Calculated properties

formula; symmetry; system; theory; result
LaCoN3; Cmmm, No. 65; -; DFT (r2SCAN); "Bader partial charge averaged over La sites 1.85 e; Bader partial charge averaged over Co sites 0.78 e; Bader partial charge averaged over N sites -0.88 e"
MgB2C2; Cmce, No. 64; -; DFT (r2SCAN); "electron effective mass m_e* along the a direction 0.30 m0; m_e* along b 0.82 m0; electron effective mass along [001] 1.3 m0"
CuBSe2; C2/m, No. 12; -; DFT (r2SCAN); "lightness in the CIE L*a*b* color space 54; CIELAB red-green coordinate a* 21; b* value 11; CIELAB chroma 23"
Fe(BC4N4)2·2H2O; I-42d, No. 122; -; r²SCAN+rVV10; magnetic moment 0.16 Bohr magnetons per atom
NaV6O11; Cmc21, No. 36; -; r²SCAN+U; "logarithmic volume derivative of the magnetic moment 0.26; bulk modulus −V(∂P/∂V) 174 GPa"
Mg2Pd5P; Pbam, No. 55; -; DFT (r2SCAN); "ħω_p 3.52 eV; root mean square (RMS) electron velocity on the Fermi surface 4.37 ×10⁵ m/s; product of electrical resistivity ρ and carrier mean free path λ 18.8 ×10⁻¹⁶ Ω m²; plasma frequency along the direction where it is lowest 3.03 eV; max. plasma freq. 3.95 eV; resistivity–mean free path product along the best axis 14.7 ×10⁻¹⁶ Ω m²"
Zr8Sb; I4/mmm, No. 139; 121Sb Mössbauer effect; DFT (r2SCAN); "isomer shift (IS) at the Sb site relative to InSb 2.30 mm/s; Sb Mössbauer quadrupole coupling constant e²qQ 1.52 mm/s; antimony electric field gradient (V_zz) -3.48 ×10²¹ V/m²; antimony electric field gradient (EFG) asymmetry parameter 0.00"
Sc2AuAl; P4/mmm, No. 123; -; DFT (r2SCAN); ΔH_f -0.64 eV per atom
BaSr2Au2; P21/m, No. 11; -; DFT (r2SCAN); "ħω_p 2.61 eV; root mean square (RMS) electron velocity on the Fermi surface 3.88 ×10⁵ m/s; product of electrical resistivity ρ and carrier mean free path λ 30.5 ×10⁻¹⁶ Ω m²; plasma frequency along the direction where it is lowest 2.22 eV; max. plasma freq. 2.90 eV; resistivity–mean free path product along the best axis 25.6 ×10⁻¹⁶ Ω m²"
CaAu11In; C2/m, No. 12; -; DFT (r2SCAN); "absolute value of the nuclear quadrupole coupling constant of indium 178 MHz; highest In NQR frequency 29.7 MHz"
Li4FeHfO6; C2, No. 5; -; hybrid DFT (HSE06); "calculated minimum direct band gap 1.86 eV; calculated electronic band gap E_g with SOC included 1.56 eV"
Cd4TeSe2S; I-42m, No. 121; -; r²SCAN+rVV10; "in-plane electron effective mass m*_ab 0.11 m0; electron effective mass along [001] 0.11 m0"
BaAuTeF; P4/nmm, No. 129; -; hybrid DFT (HSE06); calculated band gap 1.46 eV
Ag2Au8In3; C2/m; -; DFT (r2SCAN); "Bader partial charge averaged over Ag sites 0.18 e; Bader partial charge averaged over Au sites -0.36 e; Bader partial charge averaged over In sites 0.84 e"
PbPd2Pa2S6; P-1, No. 2; -; DFT (r2SCAN); "hull distance 33 meV/atom; cohesive energy E_c 5.03 eV per atom; density ρ 6.72 g/cm^3; formation energy E_f calculated with spin–orbit coupling (SOC) -1.239 eV per atom"
KTi2Cl6; C2/m, No. 12; -; r²SCAN + spin-orbit coupling; "orbital magnetic moment of titanium with spins along the b axis -0.018 μB; orbital moment per Ti atom for M ∥ [1 0 −0.69] -0.022 μB"
NaCaLaCl6; P-31c; -; hybrid DFT (HSE06); "calculated minimum direct band gap 6.31 eV; calculated electronic band gap E_g with SOC included 6.09 eV"
Rh7Te; Fm-3m, No. 225; -; DFT (r2SCAN); "real relative permittivity (n² − k²) at 633 nm -22; imaginary dielectric function ε_2(633 nm) 36"
Ti5Ta5Mo2; C2/m; -; DFT (r2SCAN); "imaginary dielectric function ε_2 (interband only) at 0.5 eV 147; imaginary dielectric function ε_2 (interband only) at 0.75 eV 82; imaginary dielectric function ε_2 (interband only) at 1 eV 51; imaginary dielectric function ε_2 (interband only) at 1.25 eV 31; imaginary dielectric function ε_2 (interband only) at 1.5 eV 23; imaginary dielectric function ε_2 (interband only) at 2 eV 14"
YNiAl4Ge2; R-3m; -; DFT (r2SCAN); "position of the reflectivity dip 410 nm; reflectance at the dip 45 %"
CaFeRuSi2; I-4m2; -; DFT (r2SCAN); "real relative permittivity (n² − k²) at 633 nm 3.9; imaginary dielectric function ε_2(633 nm) 19"
BaCuMg2Se4; Cmcm, No. 63; -; DFT (r2SCAN); "unscreened Drude ħω_p 1.72 eV; lowest bare plasma energy over all polarisations 0.91 eV; lowest plasmon frequency 14.34 eV; fraction of incident sunlight absorbed by an opaque specimen 78 %; luminous transmittance T_lum for a 10 nm thin film 88 %; hyperbolic bandwidth 0.00 eV"
Co3Ga2Ge; Cmmm, No. 65; -; DFT (r2SCAN); volume per atom 11.7 Å³/atom
TaRu3; Pnma, No. 62; -; DFT (r2SCAN); "tantalum electric field gradient (V_zz) -1.29 ×10²¹ V/m²; tantalum electric field gradient (EFG) asymmetry parameter 0.80; absolute value of the nuclear quadrupole coupling constant of tantalum 98.5 MHz; highest Ta NQR frequency 19.7 MHz"